Ti_Zr defect 1.1 Å beneath the Si-terminated (021) surface of ZrSi$_{2}$, axes c < a < b
functional: BEEF-vdW on rescaled rev-vdW-DF2 geometries
remark: the same calculation in rev-vdW-DF2 missed its lab check on pure metals
Ti_Zr defect formation energy with chemical potentials from solid Ti and solid Zr: 0.49 eV
E$_{seg}$ (vs. equivalent site 4.6 Å deep, negative when this site is preferred): -0.04 eV

rhodium substituted for one aluminum atom 5.5 Å beneath the aluminum-terminated (110) surface of gamma TiAl, indices of the four-atom cell
functional: r2SCAN+rVV10 on rescaled rev-vdW-DF2 geometries
remark: the same calculation in rev-vdW-DF2 missed its lab check on pure metals; the slab may have a lower magnetic state
Rh_Al defect formation energy with chemical potentials from solid Rh and solid Al: -0.51 eV

substitutional Ir at the Ti site 0.6 Å below the Si/Ti-terminated C54-TiSi$_{2}$(131) surface, axes a < b < c
functional: rev-vdW-DF2
remark: this method missed its lab check on pure metals
Ir_Ti defect formation energy with chemical potentials from solid Ir and solid Ti: -0.20 eV
E$_{seg}$ (vs. equivalent site 4.6 Å deep, negative when this site is preferred): -0.73 eV

Zr in place of one Nb atom 4.1 Å below the Si-terminated NbSi2(10-12) surface
functional: BEEF-vdW on rescaled rev-vdW-DF2 geometries
remark: the same calculation in rev-vdW-DF2 missed its lab check on pure metals
Zr_Nb defect formation energy with chemical potentials from solid Zr and solid Nb: 0.24 eV

Mo(100) slab with a single Rh-for-Mo substitution at 4.6 Å depth
functional: RPBE on rescaled rev-vdW-DF2 geometries
remark: the same calculation in rev-vdW-DF2 missed its lab check on pure metals
Rh_Mo defect formation energy with chemical potentials from solid Rh and solid Mo: 0.36 eV

In substituting for one Ni atom 1.7 Å beneath the (100) surface of ferromagnetic Ni
functional: r2SCAN+rVV10 on rescaled rev-vdW-DF2 geometries
remark: the same calculation in rev-vdW-DF2 missed its lab check on pure metals
substitutional formation energy E$_{f}$ (μ_In from gaseous InH$_{3}$ minus 3/2 H$_{2}$, μ_Ni from ferromagnetic solid Ni): -1.54 eV
E$_{seg}$ (vs. equivalent site 5.2 Å deep, negative when this site is preferred): 0.13 eV

H in place of one W atom in the top plane of the W(100) surface, H sits at the side of the vacancy, whose formation is included
functional: rev-vdW-DF2
remark: this method missed its lab check on pure metals; metastable, as the impurity lies lower away from the site
ΔE$_{sub}$ for H replacing W, gas-phase ½ H$_{2}$ and solid W references: -0.13 eV
E$_{seg}$ (vs. equivalent site 4.6 Å deep, negative when this site is preferred): -3.53 eV

Ta_Al defect in the topmost plane of the Al-terminated (100) surface of NiAl
functional: RPBE on rescaled rev-vdW-DF2 geometries
remark: the same calculation in rev-vdW-DF2 missed its lab check on pure metals; the clean slab may be magnetic
Ta_Al defect formation energy with chemical potentials from solid Ta and solid Al: 1.50 eV

Al-terminated RuAl(100) surface with one Al atom at 2.8 Å depth replaced by Rh
functional: r2SCAN+rVV10 on rescaled rev-vdW-DF2 geometries
remark: the same calculation in rev-vdW-DF2 missed its lab check on pure metals
Rh_Al defect formation energy with chemical potentials from solid Rh and solid Al: 2.22 eV
E$_{seg}$ (vs. equivalent site 5.8 Å deep, negative when this site is preferred): -0.16 eV

single Mg-for-Si substitution 3.3 Å under the mixed Ni–Si termination of NiSi(010), axes b < a < c
functional: BEEF-vdW on rescaled rev-vdW-DF2 geometries
remark: the same calculation in rev-vdW-DF2 missed its lab check on pure metals
Mg_Si defect formation energy with chemical potentials from solid Mg and solid Si: 0.54 eV
E$_{seg}$ (vs. equivalent site 5.0 Å deep, negative when this site is preferred): -0.18 eV

Mn in place of one Ru atom 3.9 Å below the stepped Ru(10-15) surface
functional: r2SCAN+rVV10 on rescaled rev-vdW-DF2 geometries
remark: the same calculation in rev-vdW-DF2 missed its lab check on pure metals
energy of substituting a free manganese atom for ruthenium, with the removed atom going to solid ruthenium: -3.47 eV

Sb_Mo in MoSi$_{2}$(10$\bar{1}$1) (hexagonal, Si termination, site depth 1.2 Å), Sb relaxes off the site
functional: r2SCAN+rVV10 on rescaled rev-vdW-DF2 geometries
remark: the same calculation in rev-vdW-DF2 missed its lab check on pure metals; metastable, as the impurity lies lower away from the site
Sb-on-Mo defect formation energy E$_{f}$ (chemical potentials: gas-phase SbH$_{3}$ − 3/2 H$_{2}$ for Sb, elemental solid for Mo): 0.33 eV
E$_{seg}$ (vs. equivalent site 4.6 Å deep, negative when this site is preferred): -4.65 eV

Zr in place of one Ti atom 4.5 Å below the Ti(0001) surface
functional: BEEF-vdW on rescaled rev-vdW-DF2 geometries
remark: the same calculation in rev-vdW-DF2 missed its lab check on pure metals; magnetic, but relaxed without spin
Zr_Ti defect formation energy with chemical potentials from solid Zr and solid Ti: 0.20 eV

Sb at an Cu site in a-Cu$_{50}$Ta$_{50}$, mean over sites
functional: PBEsol on r2SCAN geometries
remark: not checked against measurements; a learned potential made the glass; only 2 sites gave a value
E$_{sub}$ (vs. bulk Sb and bulk Cu): 0.18 eV

I substituting for one Si atom at a depth of 5.0 Å in Si/Ti-terminated TiSi(210), axes b < c < a
functional: BEEF-vdW on rescaled rev-vdW-DF2 geometries
remark: the same calculation in rev-vdW-DF2 missed its lab check on pure metals
substitutional formation energy E$_{f}$ (μ_I from gaseous HI minus 1/2 H$_{2}$, μ_Si from bulk solid Si): 4.13 eV

B at an Ti site in a-Ru$_{50}$Ti$_{50}$, mean over sites
functional: DFT (r2SCAN)
remark: not checked against measurements; a learned potential made the glass; only 1 site gave a value
E$_{sub}$ (vs. bulk B and bulk Ti): 1.36 eV

Al-terminated Al$_{3}$Ti(110) surface with one Al atom at 4.0 Å depth replaced by Ir, Ir relaxes off the site
functional: BEEF-vdW on rescaled rev-vdW-DF2 geometries
remark: the same calculation in rev-vdW-DF2 missed its lab check on pure metals
Ir_Al defect formation energy with chemical potentials from solid Ir and solid Al: 0.35 eV

In on Ta's site in amorphous Ir45Ta55, mean over sites
functional: DFT (r2SCAN)
remark: not checked against measurements; a learned potential made the glass; only 2 sites gave a value
E$_{sub}$ (vs. bulk In and bulk Ta): 1.20 eV

Zn at an W site in a-WSi$_{2}$, mean over sites
functional: DFT (r2SCAN)
remark: not checked against measurements; a learned potential made the glass
E$_{sub}$ (vs. bulk Zn and bulk W): 1.52 eV

single S-for-Ti substitution 1.1 Å under the mixed Si–Ti termination of Ti$_{5}$Si$_{3}$(0001), S relaxes off the site
functional: r2SCAN+rVV10 on rescaled rev-vdW-DF2 geometries
remark: the same calculation in rev-vdW-DF2 missed its lab check on pure metals; the slab may have a lower magnetic state; metastable, as the impurity lies over 1 eV lower away from the site
E$_{f}$(S_Ti) referenced to H$_{2}$S(g) − H$_{2}$(g) and solid Ti: 2.74 eV
E$_{seg}$ (vs. equivalent site 3.8 Å deep, negative when this site is preferred): -0.01 eV

Si-terminated NiSi$_{2}$(111) surface with one Si atom at 1.4 Å depth replaced by Pd
functional: rev-vdW-DF2
remark: this method missed its lab check on pure metals
Pd_Si defect formation energy with chemical potentials from solid Pd and solid Si: -0.16 eV
E$_{seg}$ (vs. equivalent site 4.6 Å deep, negative when this site is preferred): 0.44 eV

single As-for-Ta substitution 0.6 Å deep in the N-terminated ε-TaN(10$\bar{1}$1) slab, As relaxes off the site
functional: rev-vdW-DF2
remark: this method missed its lab check on pure metals; metastable, as the impurity lies lower away from the site
As-on-Ta defect formation energy E$_{f}$ (chemical potentials: gas-phase AsH$_{3}$ − 3/2 H$_{2}$ for As, elemental solid for Ta): 0.81 eV

Pd in place of one Ti atom 0.2 Å below the TiN(100) surface
functional: r2SCAN+rVV10 on rescaled rev-vdW-DF2 geometries
remark: the same calculation in rev-vdW-DF2 missed its lab check on pure metals
Pd_Ti defect formation energy with chemical potentials from solid Pd and solid Ti: 4.72 eV
E$_{seg}$ (vs. equivalent site 4.2 Å deep, negative when this site is preferred): -1.56 eV

Pt at an Ru site in a-Ru$_{70}$Ta$_{30}$, mean over sites
functional: DFT (r2SCAN)
remark: not checked against measurements; a learned potential made the glass
E$_{sub}$ (vs. bulk Pt and bulk Ru): -0.44 eV

La at an Ta site in a-Ta$_{50}$N$_{32}$O$_{18}$, mean over sites
functional: RPBE on r2SCAN geometries
remark: not checked against measurements; a learned potential made the glass
E$_{sub}$ (vs. bulk La and bulk Ta): 1.17 eV

Pd in place of one Rh atom 5.2 Å below the Rh(110) surface
functional: BEEF-vdW on rescaled rev-vdW-DF2 geometries
remark: the same calculation in rev-vdW-DF2 missed its lab check on pure metals
Pd_Rh defect formation energy with chemical potentials from solid Pd and solid Rh: 0.30 eV

K at an Ni site in a-Ni$_{55}$W$_{45}$, mean over sites
functional: PBEsol on r2SCAN geometries
remark: not checked against measurements; a learned potential made the glass
E$_{sub}$ (vs. bulk K and bulk Ni): 6.26 eV

Au at an Ni site in a-Ni$_{50}$Ta$_{50}$, mean over sites
functional: PBEsol on r2SCAN geometries
remark: not checked against measurements; a learned potential made the glass; only 2 sites gave a value
E$_{sub}$ (vs. bulk Au and bulk Ni): 0.74 eV

Y at an Ti site in a-Ti$_{42}$Si$_{8}$N$_{50}$, mean over sites
functional: RPBE on r2SCAN geometries
remark: not checked against measurements; a learned potential made the glass
E$_{sub}$ (vs. bulk Y and bulk Ti): 0.31 eV

Si-terminated TaSi$_{2}$(10$\bar{1}$2) surface with one Si atom at 4.2 Å depth replaced by Pd
functional: BEEF-vdW on rescaled rev-vdW-DF2 geometries
remark: the same calculation in rev-vdW-DF2 missed its lab check on pure metals
Pd_Si defect formation energy with chemical potentials from solid Pd and solid Si: 1.34 eV

Li at an Ta site in a-Cu$_{50}$Ta$_{50}$, mean over sites
functional: DFT (r2SCAN)
remark: not checked against measurements; a learned potential made the glass; only 2 sites gave a value
E$_{sub}$ (vs. bulk Li and bulk Ta): 1.03 eV

Sc-terminated ScSi(010) surface with one Sc atom at 2.6 Å depth replaced by Sb, axes c < a < b
functional: r2SCAN+rVV10 on rescaled rev-vdW-DF2 geometries
remark: the same calculation in rev-vdW-DF2 missed its lab check on pure metals
Sb-on-Sc defect formation energy E$_{f}$ (chemical potentials: gas-phase SbH$_{3}$ − 3/2 H$_{2}$ for Sb, elemental solid for Sc): 1.96 eV
E$_{seg}$ (vs. equivalent site 4.8 Å deep, negative when this site is preferred): -0.25 eV